Computed values

[transition-state theory on HSE06-D3(BJ)//r²SCAN+rVV10] amorphous SiO2 with 4.1 OH per nm², reaction O-H* + PCl3 → O-PCl2* + HCl, 1.45 nm² cell, gas at 10 Pa (remark: not checked against measurements; one patch of a glass that a learned potential made; the slab has a lower form): Arrhenius activation energy for desorption of the gaseous product at 250 °C = 0.28 eV, log10 k_des (k_des in s⁻¹) for the gaseous product at 250 °C = 12.5